First-principles data

3C-SiC, Sc_C, charge state +1, Sc relaxed off-center, resembling an interstitial–vacancy pair by HSE06 (partly with r2SCAN force constants) + T-matrix (remark: not checked against measurements; the defect's scattering is probably a little low; a charged defect's resonance can depend on the cell's size; from a small supercell, whose images affect the defect strongly) -> lowest resonance frequency in phonon scattering from the phase shifts, including broad resonances 6.5 THz
C (Fd-3m), Pt on C's site, charge -1, 3 unpaired electrons by PBEsol (partly with r2SCAN force constants) + T-matrix (remark: not checked against measurements; leaves out scattering by the defect's spin or reorientation; from a small supercell, whose images affect the defect strongly) -> lowest resonance frequency in phonon scattering from the phase shifts, including broad resonances 4.5 THz
ZnInGaO4 (R3m), W on Zn's site, ordered model, charge +4 by PBEsol (partly with r2SCAN force constants) + T-matrix (remark: not checked against measurements; the defect's scattering is probably a little low; a charged defect's resonance can depend on the cell's size; the real, disordered material conducts heat much less well) -> lowest resonance frequency in phonon scattering from the phase shifts, including broad resonances 2.2 THz